transition-state theory on rev-vdW-DF2//r2SCAN+rVV10 (no better than guessing on published processes) predicts that the initial uptake of bis(ethylbenzene)molybdenum after the inhibitor acetylacetone (enol) (100 Pa; a layer with a one-molecule gap in each cell wherever it stays) on clean Mo(110) vs. amorphous SiO2 with 4.1 OH/nm² (precursor pressure at the surface 10 Pa) (remark: this method missed its lab check on sticking probabilities; first steps on ideal surfaces, not a film's selectivity; one patch of a glass that a learned potential made; the limits are for a further step that takes 1 s or no time; the slab has a lower form; this approach missed its lab check on selectivity; uptake on Mo(110) may be too high; uptake on SiO2 is rough) has a lower bound on the uptake rate on Mo(110) relative to that on SiO2 at 150 °C, as log10 of 1.5, a lower bound on the uptake rate on Mo(110) relative to that on SiO2 at 250 °C, as log10 of 1.1, a lower bound on the uptake rate on Mo(110) relative to that on SiO2 at 350 °C, as log10 of 0.9, an upper bound for the uptake rate on Mo(110) relative to that on SiO2, as log10, at 150 °C of 3.8, an upper bound for the uptake rate on Mo(110) relative to that on SiO2, as log10, at 250 °C of 5.6 and an upper bound for the uptake rate on Mo(110) relative to that on SiO2, as log10, at 350 °C of 6.9.